Computed values

An O atom (bonded to 1 In, 1 Ga and 1 Zn; 3.14 Å from the defect) at interstitial H (charge -1; as a hydroxyl; nearest metals Ga at 2.4 Å, Ga at 2.5 Å, In at 3.1 Å, Ga at 3.3 Å and Ga at 3.3 Å) in amorphous multicomponent oxide with In, Ga and Zn cations in a mole ratio of 1:2:1 was studied in r²SCAN (remark: such values missed their lab check; a learned potential made the glass; metals trap two of the electrons, and in HSE06 such forms are almost never as stable as charge +1; includes a lasting rearrangement of the glass), where its ¹⁷O NMR quadrupolar coupling parameter C_Q equals 5.51 MHz and its asymmetry η_Q of the quadrupole coupling tensor equals 0.34. An O atom (bonded to 2 In and 2 Ga; 2.52 Å from the defect) at an O vacancy holding two H (charge +2; as one H on metal and a hydroxyl; the missing O was bonded to 3 In and 1 Ga; nearest metals In at 2.0 Å, In at 2.2 Å, Ga at 2.4 Å, In at 2.8 Å and In at 3.8 Å) in amorphous In-Ga-O with In:Ga = 1:1 was studied in HSE06 on r2SCAN geometries (remark: such values missed their lab check; a learned potential made the glass), where its ¹⁷O NMR quadrupolar coupling parameter C_Q equals -3.14 MHz. Within r²SCAN, an O atom (bonded to 2 In and 1 Ga; 2.23 Å from the defect) at an O vacancy (charge +2; the missing O was bonded to 2 Ga; nearest metals Ga at 1.6 Å, Ga at 2.7 Å, Zn at 2.8 Å, Ga at 3.1 Å and In at 3.5 Å) in amorphous multicomponent oxide with In, Ga and Zn cations in a mole ratio of 1:3:2 (remark: such values missed their lab check; a learned potential made the glass; includes a lasting rearrangement of the glass) is found to have a ¹⁷O NMR quadrupolar coupling parameter C_Q of 5.12 MHz and an asymmetry η_Q of the quadrupole coupling tensor of 0.68. An O atom (bonded to 4 Zn; 2.99 Å from the defect) at an O vacancy holding one H (charge -1; as H on metal; the missing O was bonded to 4 Zn; nearest metals Zn at 1.9 Å, Zn at 2.0 Å, Zn at 2.1 Å, Zn at 2.2 Å and Zn at 3.4 Å) in amorphous Ga-Zn-O with Ga:Zn = 1:5 was studied in r²SCAN (remark: such values missed their lab check; a learned potential made the glass; it may ionize in a larger cell; metals trap two of the electrons, and in HSE06 such forms are almost never as stable as charge +1), where its ¹⁷O NMR quadrupolar coupling parameter C_Q equals 2.03 MHz and its asymmetry η_Q of the quadrupole coupling tensor equals 0.53. An O atom (bonded to 1 In, 1 Ga and 2 Zn; 2.69 Å from the defect) at an O vacancy holding one H (charge +1; as H on metal; the missing O was bonded to 2 In and 2 Zn; nearest metals Zn at 1.8 Å, In at 2.2 Å, In at 2.2 Å, Zn at 2.9 Å and Zn at 3.5 Å) in amorphous multicomponent oxide with In, Ga and Zn cations in a mole ratio of 5:1:3 was studied in r²SCAN (remark: such values missed their lab check; a learned potential made the glass), where its ¹⁷O NMR quadrupolar coupling parameter C_Q equals 1.84 MHz and its asymmetry η_Q of the quadrupole coupling tensor equals 0.85. An O atom (bonded to 4 Zn; 2.91 Å from the defect) at interstitial H (charge -1; as a hydroxyl; nearest metals Zn at 2.5 Å, In at 2.5 Å, Zn at 2.6 Å, In at 2.7 Å and Zn at 2.7 Å) in amorphous In-Zn-O with In:Zn = 1:3 was studied in HSE06 on r2SCAN geometries (remark: such values missed their lab check; a learned potential made the glass; it may ionize in a larger cell; metals trap two of the electrons, and in HSE06 such forms are almost never as stable as charge +1), where its ¹⁷O NMR quadrupolar coupling parameter C_Q equals 2.87 MHz. Within LAK on r2SCAN geometries, an O atom (bonded to 2 In, 1 Ga and 1 Zn at 1.86 to 2.19 Å) in amorphous multicomponent oxide with In, Ga and Zn cations in a mole ratio of 4:1:1 (defect-free, quenched sample 7) (remark: such values missed their lab check; a learned potential made the glass) is found to have a ¹⁷O NMR quadrupolar coupling parameter C_Q of 2.72 MHz. An O atom (bonded to 2 In and 2 Zn; 2.84 Å from the defect) at an O vacancy holding two H (charge +2; as one H on metal and a hydroxyl; the missing O was bonded to 2 In and 2 Zn; nearest metals In at 1.9 Å, Zn at 2.1 Å, Zn at 2.2 Å, Ga at 3.1 Å and In at 3.2 Å) in amorphous multicomponent oxide with In, Ga and Zn cations in a mole ratio of 1:1:4 was studied in LAK on r2SCAN geometries (remark: such values missed their lab check; a learned potential made the glass), where its ¹⁷O NMR quadrupolar coupling parameter C_Q equals 2.05 MHz. An O atom (bonded to 3 Ga; 3.87 Å from the defect) at interstitial H (charge -1; as a hydroxyl; nearest metals Ga at 2.3 Å, Zn at 2.5 Å, Zn at 2.8 Å, Ga at 2.9 Å and In at 2.9 Å) in amorphous In-Ga-Zn oxide (In:Ga:Zn = 2:3:1) was studied in LAK on r2SCAN geometries (remark: such values missed their lab check; a learned potential made the glass; it may ionize in a larger cell; metals trap two of the electrons, and in HSE06 such forms are almost never as stable as charge +1), where its ¹⁷O NMR quadrupolar coupling parameter C_Q equals 5.55 MHz. Within LAK on r2SCAN geometries, an O atom (bonded to 1 In and 3 Zn; to 2 In and 2 Zn without the defect; 3.70 Å from the defect) at interstitial H (charge +1; as a hydroxyl; nearest metals Ga at 2.4 Å, Ga at 2.6 Å, In at 2.8 Å, In at 3.1 Å and Zn at 3.3 Å) in InGaZnO4 in a low-density amorphous state at 5.24 g/cm³ (remark: such values missed their lab check; a learned potential made the glass; includes a lasting rearrangement of the glass) is found to have a ¹⁷O NMR quadrupolar coupling parameter C_Q of -2.56 MHz. Within HSE06 on r2SCAN geometries, an O atom (bonded to 3 In and 1 Ga; 2.51 Å from the defect) at interstitial H (charge -1; as H on metal; nearest metals In at 1.7 Å, In at 2.0 Å, In at 3.1 Å, In at 3.5 Å and Ga at 3.7 Å) in amorphous multicomponent oxide with In, Ga and Zn cations in a mole ratio of 10:1:1 (remark: such values missed their lab check; a learned potential made the glass; usually not the lowest form at this charge) is found to have a ¹⁷O NMR quadrupolar coupling parameter C_Q of 2.45 MHz. An O atom (bonded to 2 In, 1 Ga and 1 Zn at 1.97 to 2.40 Å) in amorphous multicomponent oxide with In, Ga and Zn cations in a mole ratio of 2:1:2 (defect-free, quenched sample 5) was studied in LAK on r2SCAN geometries (remark: such values missed their lab check; a learned potential made the glass), where its ¹⁷O NMR quadrupolar coupling parameter C_Q equals 2.29 MHz.